Computed values

Calculations on TiO2 (P42/nmc) with WC yield a computed band gap of 2.5 eV. Experiment gives TiO2 (phase not stated) a band gap of 3.0 eV (298 K).
With optB88-vdW, we obtain for Cs4InNbBr12 (R-3m) a computed band gap of 0.3 eV.
Calculations on Ti$_3$Ni$_4$ intermetallic (R$\bar{3}$) (applied [11$\bar{2}$0]–[1$\bar{1}$00] shear of +1.12%) with LDA yield a computed band gap of 0.0 eV.
With HSE06@PBE, we obtain for MoWSSe$_3$ (P3m1) (applied [1$\bar{1}$00]–[11$\bar{2}$0] shear of +1.5%) a computed band gap of 1.3 eV.
Calculations on SrK$_4$Se$_2$F$_2$ (P4/mmm) (+2.4% axial strain along [001] at fixed cross-section) with LDA yield a computed band gap of 1.1 eV.
Calculations on nickel tin antimonide (Ni$_9$Sn$_2$Sb) (I4/mmm) (uniaxial strain ∥ [100]: -3%) with PBE yield a computed band gap of 0.0 eV.
With GW (G₀W₀@PBE), we obtain for cadmium telluride (CdTe) (-0.5% biaxial strain parallel to (110)) a computed band gap of 1.5 eV. Experiment gives unstrained CdTe (F-43m) a band gap of 1.49 eV (300 K).
With TASK, we obtain for antifluorite K$_2$Te a computed band gap of 4.7 eV.